Computed values

With LAK on r2SCAN geometries, we obtain for an O atom (bonded to 2 Ga and 1 Zn at 1.86 to 1.99 Å) in low-density amorphous InGaZnO$_{4}$ (4.75 g/cm³) (defect-free quenched configuration #7) (remark: such values missed their lab check; a learned potential made the glass) a ¹⁷O quadrupole coupling C_Q (eQV_zz/h) of 4.66 MHz.